Computed values

Q: What does MACE-MPA-0 (machine-learned potential) give for Ti3V2N5 [R-3m, rhombohedral] (P = 15 GPa)?
A: The average volume per atom is 8.7 A^3/atom.

Task: estimate the HSE06@PBE result for Sn2CSiO8 [C2, monoclinic] ((100) biaxial strain, ε_∥ = +3%, ε_⊥ = 0).
Answer: calculated E_g^dir 4.239 eV